DFT results

Compound & Case & Method & Remark & Most stable charge state over the full EF range of the a-HfO₂ bandgap [e] \\
\hline
O vacancy with 2 added F atoms near the amorphous HfO₂/amorphous SiO₂ interface & 5.5 Å into the amorphous HfO2 from interface 1 & r²SCAN & one site in one model; shallow levels aren't counted & 0.00 \\